Compound & Symmetry & System & Functional & Remark & Result \\
\hline
4H-SiC & P6$_{3}$mc & carbon–fluorine defect pair ($\mathrm{C_{Si}}$–$\mathrm{F_{C}}$), on the hexagonal site of Si and the quasi-cubic site of C, net spin 0 μB at charge +3 and 1 μB at charge +2, in a metastable form at charge +3 & r2SCAN + one-dimensional multiphonon theory with HSE06 coupling & from an extrapolated curve; other routes probably dominate; such values missed their lab check badly, and real capture can be far faster & electron capture cross-section σ$_{n}$ at 300 K via direct multiphonon emission, defect charge q = +3 before capture 8.6e-24 cm² \\
a Si dangling bond (backed by two Ge and one Si) near the interface of HfO2/SiO2 on Si0.75Ge0.25(001) strained to Si & - & 0.6 Å into the Si0.75Ge0.25 from interface 4, the lower (001) face of Si0.75Ge0.25 against SiO2, total charge 0, reaction: Si-F → bare Si + F in a nearby bond & hybrid DFT (HSE06) & one path at one site in one model; not checked against measurements & ΔE$_{rxn}$ 1.77 eV \\
gas-phase dissociative electron attachment e⁻ + MnCp(C2H4)(CO)2 → Mn(C2H4)(CO)2⁻ + Cp & - & - & r2SCAN-D4//ωB97X-D3(BJ) & not checked against measurements; the double hybrid and the other functionals disagree & 0 K thermochemical threshold energy 2.48 eV \\
amorphous multicomponent oxide with In, Ga and Zn cations in a mole ratio of 5:1:3 & - & O atom (bonded to 4 In; 3.62 Å from the defect) at interstitial H (charge +1; as a hydroxyl; nearest metals Zn at 2.6 Å, In at 2.6 Å, In at 2.7 Å, In at 2.7 Å and In at 2.8 Å) & DFT (r2SCAN) & such values missed their lab check; a learned potential made the glass & NQCC C_Q for ¹⁷O 3.62 MHz; asymmetry η$_{Q}$ of the quadrupole coupling tensor 0.58 \\
α-Al$_{2}$O$_{3}$ & R$\bar{3}$c & yttrium–hydrogen defect pair ($\mathrm{Y_{Al}}$–$\mathrm{H_{i}}$), charge +1 & DFT (r2SCAN) & such values missed their lab check & initial-state O 1s core-level shift ΔE$_{B}$ with respect to the perfect crystal for the atom at 1.0 Å from the defect centre 2.25 eV; initial-state O 1s core-level shift ΔE$_{B}$ with respect to the perfect crystal for the atom at 1.9 Å from the defect centre 0.30 eV; initial-state O 1s core-level shift ΔE$_{B}$ with respect to the perfect crystal for the atom at 2.3 Å from the defect centre 0.20 eV; initial-state O 1s core-level shift ΔE$_{B}$ with respect to the perfect crystal for the atom at 2.4 Å from the defect centre 0.33 eV; initial-state O 1s core-level shift ΔE$_{B}$ with respect to the perfect crystal for the atom at 2.6 Å from the defect centre 0.43 eV; initial-state O 1s core-level shift ΔE$_{B}$ with respect to the perfect crystal for the atom at 2.7 Å from the defect centre 0.70 eV \\
[Pb(C$_{2}$O$_{4}$)(OH)(H$_{2}$O)]⁻(aq) & - & distorted seesaw, singlet, ligand bound by 2 carboxyl O; ligand, in any protonation state: oxalate & ωB97M-V/SMD//B3LYP-D4 with no outer waters & - & highest occupied MO energy -9.469 eV; energy of the lowest unoccupied molecular orbital (which may be diffuse) 0.868 eV; implicit-solvent free energy of solvation -366.3 kJ/mol; dipole moment about the center of mass 22.49 D \\
interstitial O at the coherent interface of C54 TiSi2(001) with O-terminated α-quartz SiO2(0001) & - & one solute atom per 0.59 nm², matched at 1:1 surface cells, rotated by 0.1°, SiO2 strained by -2.9% and -3.4%, with a the shortest axis and c the longest & DFT (PBEsol) & the same calculation in r2SCAN missed its lab check; an idealized interface, with no sites tried inside the SiO2; the fracture surfaces are metastable; the conductor would break within itself first; the bare oxygen-rich face may have a lower form & Rice-Wang change in work of separation per solute atom, solute on the TiSi$_{2}$ fracture surface (negative if embrittling) -1.47 eV \\
NbC & Fm-3m & Sn migration by the vacancy mechanism, on Nb's site, paired with a vacancy of Nb & DFT (r2SCAN) & this method missed its lab check; an upper bound & Q at fixed vacancy concentration 4.67 eV \\
amorphous In-Ga-Zn oxide (In:Ga:Zn = 1:2:1) & - & Ga atom (bonded to 4 O at 1.78 to 1.87 Å), defect-free, quenched sample 5 & LAK on r2SCAN geometries & such values missed their lab check; a learned potential made the glass & gallium-71 quadrupolar coupling C_Q 19.1 MHz \\
the gas-phase insertion RuCl2(CO)3 + SiF2 → Ru(SiClF2)Cl(CO)3 & - & - & CCSD(T)//ωB97X-D3(BJ) & the same calculation in ωB97M-V missed its lab check on transition metals' reaction enthalpies & reaction enthalpy ΔH$_{r}$ (298 K) -293.6 kJ/mol \\
ZrN(100)-supported Fe_5 cluster (bare support) & - & lowest flat-lying form & r2SCAN+rVV10 & its magnetic state differs between methods; the flat form isn't level & shortest Fe-Fe bond length in the cluster 2.28 Å; closest contact with a surface N atom 1.91 Å; overall charge state of the cluster from Bader charge analysis -0.74 e; net Hirshfeld spin moment of the cluster 15.8 μ_B; adhesion energy of the cluster to the support, without cluster relaxation energy (positive = attractive) 8.92 eV \\
amorphous multicomponent oxide with In, Ga and Zn cations in a mole ratio of 2:1:2 & - & Zn atom (bonded to 4 O at 1.96 to 2.05 Å), defect-free, quenched sample 7 & LAK on r2SCAN geometries & such values missed their lab check; a learned potential made the glass & zinc-67 quadrupolar coupling C_Q -16.3 MHz \\
reaction Pt(MeCp)* + O* → Pt(cyclo[C(CH2)CHCHCHCH])* + OH* on Pt(111) & - & - & RPBE//rev-vdW-DF2 & the barrier may be too low, as DFT didn't follow the whole path & reaction barrier referenced to the separately adsorbed reactants 1.19 eV \\
HfZrO$_{4}$ & Pc & carbon–lanthanum defect pair ($\mathrm{C_{O}}$–$\mathrm{La_{Hf}}$), polar orthorhombic phase, Hf and Zr in alternate (001) planes, charge +1, at a 4-fold site of O, C1 symmetry, atom: the defect's C, with 2 O, 2 Zr, 1 Hf and 1 La as neighbours & DFT (r2SCAN) & - & on-site force constant along the stiffest axis (all other atoms fixed) 26.9 eV/Å²; on-site IFC (intermediate axis, other atoms fixed) 19.1 eV/Å²; lowest eigenvalue of the single-atom Hessian (all other atoms frozen) 13.3 eV/Å² \\
hexagonal La2O3 & P-3m1 & Ge on La's site next to interstitial H, charge +1, spin 1/2, about Cs symmetry, nucleus: O with 1 H at 0.98 Å and 5 La at 2.58 to 2.85 Å, 3.28 Å from the atom with the most spin & PBEsol on HSE06 geometries & this charge is never the stable one & isotropic hyperfine parameter a for ¹⁷O -15.0 MHz; electron–nuclear dipolar coupling constant T for ¹⁷O (A∥ = A$_{iso}$ + 2T) -3.24 MHz; nuclear quadrupole coupling constant of ¹⁷O -6.42 MHz; spin density integrated over the atom's Voronoi cell 0.018 electrons \\
SiH$_{3}$Cl(ads) → SiH$_{2}$Cl(ads) + H(ads) on NiSi$_{2}$(111) (Si termination, Cl precoverage 9.5 nm⁻²) & - & 1.15 nm² cell & optB88-vdW//rev-vdW-DF2 & not checked against measurements; the surface itself rearranges; the layer rearranges into a higher form than its reference, and a lower one may exist & energy of reaction with all species adsorbed separately 0.71 eV \\
cubic Cu & Fm$\bar{3}$m & pair of substitutional iridium (replacing copper) and interstitial carbon atoms, 108-site supercell & RPBE on rescaled r2SCAN geometries & not checked against measurements; only an order of magnitude, with no vibrational entropy & log₁₀ K$_{pair}$ at 100 °C (dilute-limit equilibrium ratio of pair concentration to the product of isolated-solute concentrations, all per host atom) 8.4; log₁₀ K$_{pair}$ at 400 °C (dilute-limit equilibrium ratio of pair concentration to the product of isolated-solute concentrations, all per host atom) 5.0 \\
amorphous GaZnO_x (Ga/Zn = 1/1) & - & O atom (bonded to 1 Ga and 2 Zn; 3.86 Å from the defect) at interstitial H (charge +1; as a hydroxyl; nearest metals Zn at 2.3 Å, Zn at 2.3 Å, Ga at 2.4 Å, Zn at 2.5 Å and Ga at 3.0 Å) & DFT (r2SCAN) & not checked against measurements; a learned potential made the glass; without the cell's charged background, about 0.2 eV higher per unit of positive charge; with the core hole its sign may differ & O 1s XPS binding energy shift (initial-state approximation) referenced to the mean of all O sites in the defect-free film -0.21 eV; initial-state oxygen 1s core-electron binding energy minus that of the same atom without the defect 0.05 eV \\
the aqueous cleavage of the Sc-O bond of Sc(OH)2(H2O)-OSc(OH)2(H2O) (a cluster model of Sc2O3) by HF2⁻ & - & 3 further explicit waters, etchant at 1 mol/L, a path on which the metal first binds the new group & r2SCAN-D4/SMD//B3LYP-D4 & this method missed its lab check; the change with temperature is unreliable; the metal has fewer neighbors than in many solids, so may react far more easily than its film; the metal may hold too few waters; ωB97M-V's barriers on metals are below measured ones; forms with a further bridge, which can be much lower, were left out & common logarithm of the transition-state theory (TST) rate per bond per second in 1 molar etchant at 80 °C 5.2 \\
the aqueous oxidation of the Si-H bond of SiH2(OH)-H by H2O2 & - & 3 further explicit waters, etchant at 1 mol/L, multistep oxidation & r2SCAN-D4/SMD//B3LYP-D4 & this method missed its lab check; the change with temperature is unreliable & common logarithm of the transition-state theory (TST) rate per bond per second in 1 molar etchant at 80 °C 1.0 \\
amorphous multicomponent oxide with In, Ga and Zn cations in a mole ratio of 2:3:1 & - & Ga atom (neighbours O at 1.88, 1.92 and 1.95 Å; H at 1.51 Å; nearest metal Ga at 3.05 Å; 1.51 Å from the defect) at an O vacancy holding one H (charge -1; as H on metal; the missing O was bonded to 2 In and 2 Ga; nearest metals In at 1.6 Å, In at 2.1 Å, Ga at 2.2 Å, Ga at 2.3 Å and Zn at 3.4 Å) & DFT (r2SCAN) & not checked against measurements; a learned potential made the glass; metals trap two of the electrons, and in HSE06 such forms are almost never as stable as charge +1; without the cell's charged background, about 0.2 eV higher per unit of positive charge; with the core hole its sign may differ & Ga 1s XPS binding energy shift (initial-state approximation) referenced to the mean of all Ga sites in the defect-free film 0.28 eV; initial-state gallium 1s core-electron binding energy minus that of the same atom without the defect -0.26 eV \\
gas-phase reaction Hf(MeCp)2(CH3)2 + HOSiH2OSiH2OH → Hf(OSiH2OSiH2OH)(MeCp)2(CH3) + CH4 & - & path: direct proton transfer from the second OH; second reactant: a molecular model of a pair of neighbouring silanols; surface modeled: silica & ωB97M-V//ωB97X-D3(BJ) & not checked against measurements & relative enthalpy ΔH of the singlet TS in step 2 of 2 at 298 K (separated reactants as zero) -128.5 kJ/mol \\
monoclinic ZrO$_{2}$ & P2$_{1}$/c & chlorine–vacancy defect pair ($\mathrm{Cl_{O}}$–$\mathrm{Va_{O}}$), charge 0, spin 1/2, on the O site with 3 Zr at a mean 2.09 Å and the O site with 3 Zr at a mean 2.09 Å, about C1 symmetry, nucleus: Zr with 5 O at 2.11 to 2.34 Å and 1 Cl at 2.42 Å, with the most spin & hybrid DFT (HSE06) & hardly checked against measurements for such a metal; much of the isotropic part may be the PAW potential's error; the isotropic part is numerically unsure by about 3 MHz; the orbital term is left out, and may be large; the isotropic part lacks core polarization & ⁹¹Zr Fermi contact term A$_{iso}$ 43.2 MHz \\
cubic Al$_{4}$Sb$_{3}$As & P$\bar{4}$3m & platinum on the aluminum site, an ordered alloy & r2SCAN+rVV10 with HSE06 band edges & - & 0–0 transition energy for hole capture starting from charge state -1 0.83 eV; Franck–Condon shift for hole capture at charge -1 0.12 eV; mean energy of the phonons coupled to hole capture by a centre of charge -1 24 meV; lower limit on the Huang–Rhys factor for hole capture by a center of charge -1 5.1; ΔE$_{b}$ (classical, nonradiative hole capture, q = -1) 1.00 eV; emission linewidth at 300 K for hole capture by the -1 charge state 0.19 eV \\
second intermediate in W–O bond cleavage of WO$_{2}$(OH)-OWO$_{2}$OH (WO$_{3}$ cluster model) by H$_{3}$PO$_{4}$ in water & - & no further explicit waters, etchant at 1 mol/L, a path on which the metal first binds the new group; at this point: with the bond whole and a new group other than water on the metal & B3LYP-D4/C-PCM & - & distance between the central W and the leaving O 1.923 Å \\
amorphous InZnO_x (In/Zn = 1/3) & - & O atom (bonded to 2 In and 1 Zn; 3.08 Å from the defect) at an O vacancy with one H 3.9 Å away (charge -1; as H on metal; the missing O was bonded to 1 In and 3 Zn; the metals nearest to the vacant site are Zn at 1.5 Å, Zn at 1.7 Å, Zn at 1.8 Å, Zn at 2.6 Å and Zn at 2.9 Å) & DFT (r2SCAN) & such values missed their lab check; a learned potential made the glass; metals trap two of the electrons, and in HSE06 such forms are almost never as stable as charge +1 & NQCC C_Q for ¹⁷O 4.89 MHz; asymmetry η$_{Q}$ of the quadrupole coupling tensor 0.29 \\
lanthanum- and scandium-doped Pca2_1 ZrO$_{2}$ with the two dopants on 6.25% and 6.25% of the cation sites respectively and 3.12% of the O sites vacant for charge compensation & - & stress-free, one quasi-random Zr28La2Sc2O62 cell, lowest unconstrained path found for polarization reversal in 32 formula units & DFT (r2SCAN) & not checked against measurements; a more distorted form of the stress-free polar phase is lower; the saddle is unconfirmed & polarization reversal barrier 11.0 meV per formula unit \\
the aqueous cleavage of the Si-O bond of Si(OSiH3)(OH)2-OSiH3 (a cluster model of SiO2) by acid hydrolysis with H3O⁺ & - & 6 further explicit waters, etchant at 1 mol/L, associative path & ωB97M-V/SMD//B3LYP-D4 & this method missed its lab check; in ωB97M-V/SMD it lies below a neighboring minimum, so is no barrier from that side; probably too high, as the hydronium must stay beside the bond & first transition-state free energy referenced to the reactants at infinite separation (silicon–oxygen bond formation, 25 °C) 68.3 kJ/mol; Gibbs energy ΔG at 25 °C of transition state 3 (silicon–oxygen bond cleavage accompanied by hydrogen transfer) referenced to infinitely separated reactants 75.8 kJ/mol \\
cubic HfC & Fm$\bar{3}$m & iridium on the carbon site, rich limits set by the pure elements or spontaneous vacancies, ignoring other compounds & optB86b-vdW on r2SCAN geometries & not checked against measurements & solution energy of Ir under Hf-rich conditions, relative to bulk Ir 4.09 eV; solution energy of Ir under C-rich conditions, relative to bulk Ir 5.51 eV \\
diamond cubic Si & Fd$\bar{3}$m & germanium–tellurium defect pair ($\mathrm{Ge_{Si}}$–$\mathrm{Te_{Si}}$), charge +1, spin 1/2, about C3v symmetry, nucleus: Ge with 3 Si at 2.37 to 2.38 Å and 1 Te at 2.73 Å, part of the defect and with the most spin & r2SCAN on HSE06 geometries & probably depends on the cell's size; sensitive to the k-mesh; rough, as it's sensitive to the k-mesh; the isotropic part lacks core polarization & a$_{iso}$(⁷³Ge) -1.87 MHz; ⁷³Ge axial hyperfine parameter b (defined by A∥ = a + 2b) -4.62 MHz \\
Ir & Fm-3m & step along [001] on the (110) surface, unreconstructed, one layer high, from the vicinal (650) surface with terraces 14.9 Å wide & DFT (PBEsol) & the same calculation in r2SCAN+rVV10 missed its lab check; not converged with the slab's thickness or the k-mesh & ledge formation energy per edge repeat unit 306 meV; ledge energy per unit length 79.9 meV/Å \\
amorphous Ga-Zn oxide (Ga:Zn = 5:1) & - & O atom (bonded to 2 Ga and 1 Zn at 1.82 to 1.92 Å), defect-free, quenched sample 5 & LAK on r2SCAN geometries & such values missed their lab check; a learned potential made the glass & NQCC C_Q for ¹⁷O 5.36 MHz \\